DFT results

When Si_{In}-V_{P} in zincblende InP in F-43m, no. 216 (charge +1, Cs symmetry, local vibrational mode: the 2nd highest of 5) is calculated with r²SCAN, the kinetic energy distribution (KED) fraction for the Si atom in the defect is 0.57, the largest single-atom fractional contribution to the mode kinetic energy among the 3 P neighbors 2.29 Å away from the Si of the defect is 0.26, the squared amplitude of the normalized mass-weighted eigenvector on a P atom 2.29 Å from the defect Si, 2nd largest of 3 such values is 0.09, the squared amplitude of the normalised mass-weighted eigenvector on a P atom 2.29 Å from the defect Si, 3rd largest of 3 such values is 0.06 and the tilt of the defect Si atom's oscillation direction away from ⟨111⟩ is 20 deg.
When Al on Hf's site next to interstitial H in HfO2 in Pca21 (charge 0, C1 symmetry, local vibrational mode: the highest of 2, mainly a stretch of O-H) is calculated with r²SCAN, the kinetic energy distribution (KED) fraction for the H atom in the defect is 0.94 and the modal KE fraction (O neighbour, 0.98 Å from defect H) is 0.06.
We ran r²SCAN on B_{Ga}-Li_{i} in hexagonal GaN (charge +1, Cs symmetry, local vibrational mode: the 6th highest of 9, in a phonon gap) and found that its modal KE fraction (N neighbour, 1.79 Å from defect B) is 0.27, its kinetic energy distribution (KED) fraction for the B atom in the defect is 0.18, its modal KE fraction (N neighbour, 1.58 Å from defect B) is 0.13, its modal KE fraction (N neighbour, 1.67 Å from defect B) is 0.12 and its modal KE fraction (N neighbour, 1.69 Å from defect B) is 0.12.
When S on C's site next to S on C's site in C in Fd-3m (charge 0, C2h but nearly D3d symmetry, local vibrational mode: the only one) is calculated with r²SCAN, the mode kinetic energy fraction on one of the two defect S atoms is 0.25, the mode kinetic energy fraction on the second of the defect's two S atoms is 0.25 and the angle between ⟨111⟩ and the displacement of the other of the two S atoms in the defect is 1 deg.
We ran r²SCAN on Ta on Zr's site next to interstitial H in monoclinic ZrO2 in P21/c (charge -1, C1 symmetry, local vibrational mode: the 2nd highest of 3) and found that its kinetic energy distribution (KED) fraction for the H atom in the defect is 0.95 and its modal KE fraction (O neighbour, 2.15 Å from defect H) is 0.03.
We ran r²SCAN on B on Si's site next to P on Si's site in 3C-SiC in F-43m (3C polytype, charge 0, Cs symmetry, local vibrational mode: the 3rd highest of 4, in a phonon gap) and found that its kinetic energy fraction of the mode localized on the larger contributor of the 2 C neighbors at 1.75 Å from the defect B is 0.31, its lower of the kinetic energy distribution (KED) fractions for the 2 carbon atoms 1.75 Å from the defect's boron is 0.27 and its kinetic energy distribution (KED) fraction for the B atom in the defect is 0.17.
When N_{O}-Si_{Ga} in β-Ga2O3 (charge 0, at a 4-fold site of O and a 4-fold site of Ga, Cs symmetry, local vibrational mode: the 3rd highest of 4) is calculated with r²SCAN (remark: may lie within the host's longitudinal optical band), the modal KE fraction (O neighbour, 1.67 Å from defect Si) is 0.49, the kinetic energy distribution (KED) fraction for the Si atom in the defect is 0.21 and the kinetic energy distribution (KED) fraction for the N atom in the defect is 0.06.
When B_{Ge}-P_{Ge} in zincblende Si0.5Ge0.5 (an ordered alloy, charge 0, Cs symmetry, local vibrational mode: the highest of 10) is calculated with r²SCAN, the kinetic energy distribution (KED) fraction for the B atom in the defect is 0.81, the kinetic energy fraction of the mode localized on the larger contributor of the 2 Si neighbors at 2.10 Å from the defect B is 0.09, the lower of the kinetic energy distribution (KED) fractions for the 2 silicon atoms 2.10 Å from the defect's boron is 0.09 and the tilt of the defect B atom's oscillation direction away from ⟨110⟩ is 0 deg.
We ran r²SCAN on V_{As}-H_{i} in zincblende AlAs in F-43m, no. 216 (charge -1, Cs symmetry, local vibrational mode: the 4th highest of 5, mostly of atoms other than the defect's H, in a phonon gap) and found that its modal KE fraction (Al neighbour, 1.64 Å from defect H) is 0.47, its modal KE fraction (Al neighbour, 1.87 Å from defect H) is 0.12, its kinetic energy distribution (KED) fraction for one aluminum atom in the vicinity of the defect is 0.06 and its kinetic energy distribution (KED) fraction for the H atom in the defect is 0.04.
When Hf_{Ge}-Si_{Ge} in quartz-type GeO2 (charge 0, C1 symmetry, local vibrational mode: the 5th highest of 9, in a phonon gap) is calculated with r²SCAN, the kinetic energy distribution (KED) fraction for the Si atom in the defect is 0.33, the modal KE fraction (O neighbour, 1.62 Å from defect Si) is 0.23, the modal KE fraction (O neighbour, 1.61 Å from defect Si) is 0.10, the modal KE fraction (O neighbour, 1.63 Å from defect Si) is 0.09, the modal KE fraction (O neighbour, 1.64 Å from defect Si) is 0.09 and the fraction of the mode's kinetic energy on a nearby Ge atom (largest contribution among 3 such atoms) is 0.07.
When Cl_{Te}-P_{Te} in ZnTe in F-43m, no. 216 (charge 0, Cs symmetry, local vibrational mode: the 6th highest of 9, mostly of atoms other than the defect's P and Cl, in a phonon gap) is calculated with r²SCAN, the kinetic energy fraction of the mode localized on the larger contributor of the 2 Zn neighbors at 2.33 Å from the defect P is 0.09, the kinetic energy distribution (KED) fraction for one tellurium atom in the vicinity of the defect is 0.09, the fractional contribution to the mode kinetic energy from a Zn neighbour 2.28 Å away from the P of the defect is 0.07, the fractional contribution to the mode kinetic energy from a Zn neighbour 2.34 Å away from the P of the defect is 0.06, the lower of the kinetic energy distribution (KED) fractions for the 2 zinc atoms 2.33 Å from the defect's phosphorus is 0.05 and the kinetic energy distribution (KED) fraction for the P atom in the defect is 0.03.
We ran r²SCAN on P_{Si}-H_{i} in zircon (ZrSiO4) (charge 0, Cs symmetry, local vibrational mode: the 4th highest of 5, in a phonon gap) and found that its kinetic energy distribution (KED) fraction for the P atom in the defect is 0.35, its kinetic energy distribution (KED) fraction for the more strongly contributing of 2 O atoms located 1.61 Å from the defect P is 0.18, its KE(O)/KE(mode) for O at 1.61 Å from defect P (lower ratio of 2 such atoms) is 0.17, its kinetic energy distribution (KED) fraction for the H atom in the defect is 0.04 and its inclination to the c axis of the motion of the phosphorus atom in the defect is 90 deg.